trigonal HfMoCN [P3m1, no. 156], (11-20) slab, 5.9 Å thin film by DFT (LDA) -> workfunction 3.81 eV
tetragonal MnFeCo intermetallic [I4mm, no. 107], (100) slab, 7.0 Å thin film by MEAM (force field) -> surface formation energy 2.12 J/m²
L10 MnGa [P4/mmm] by DFT (LDA) -> total magnetic moment per atom 1.21 μ_B/atom
Na2Te [Fm-3m], (110) surface, 10.2 Å film by HSE06@PBE -> ionization potential 5.20 eV
rhombohedral ordered AlAs0.5Sb0.5 [R3m, no. 160], Mg at the Al position (next to 3 As and 1 Sb), substituted fraction x = 1/14 by DFT-PBE (remark: doubtful) -> substitution energy E_sub -0.09 eV
tetragonal SrAl4 intermetallic [I4/mmm, no. 139], neutral Al vacancy defect (5-fold site), supercell of 25 atoms, under strontium-rich conditions by DFT-r2SCAN -> ΔE_f 0.77 eV
monoclinic titanium vanadium cobalt silicide TiVCo2Si2 [P2_1/m, no. 11], (010) slab, 3.6 Å thin film by DFT-PBE -> workfunction 4.58 eV
ScInN2 [P4/mmm] by DFT-PBEsol -> calculated band-gap energy 0.58 eV
GaAlSbBi [R3m], (11-20) surface, 4.5 Å film by HSE06+D3(BJ) -> ionization potential 5.10 eV
hexagonal Laves phase TiFe2, Mo at the Fe position (site 2 of 2), 12.5% Mo doping by DFT (LDA) -> degree of spin polarisation around E_F -7.89 %, net spin magnetic moment per cell 5.772 Bohr magnetons, maximum local spin moment 1.012 Bohr magnetons
orthorhombic zirconium titanium vanadium nitride Zr2Ti2VN5 [Imm2, no. 44], (010) slab, 4.4 Å thin film by PET-OMat-S (machine-learned potential) -> surface formation energy 1.05 J/m²
orthorhombic nickel platinum silicide Ni5PtSi3 [Amm2, no. 38] by DFT (LDA) (remark: doubtful: it includes the strain energy of another functional's geometry) -> excess enthalpy over a mechanical mixture of P-62m Pt2Si and P-62m Ni2Si 30.74 meV per atom
rhombohedral scandium gallium aluminum oxide Sc2GaAlO6 [R3, no. 146], Sn at the Ga position, substituted fraction x = 1/4 by r2SCAN+D3(BJ)-ATM (remark: doubtful: it includes the strain energy of another functional's geometry) -> substitution energy E_sub 2.96 eV
Ga2SeS [P-3m1], sheet, 4 layers by HSE06@PBE -> electron affinity 3.78 eV
4H-SiC, Sb at the Si position (site 1 of 2), substituted fraction x = 1/16 by DFT-r2SCAN -> cell length a 3.111 Å, unit-cell parameter c 10.16 Å, average of the 4 shortest interatomic distances from the doping site 2.061 Å, relative change in mean atomic volume 3.014 %
hexagonal Ti5Ga4 intermetallic [P6_3/mcm, no. 193], Hf at the Ti position (14-fold site), 5% Hf doping by DFT (LDA) -> N(E) within ~0.4 eV of E_F 1.047 states/eV per atom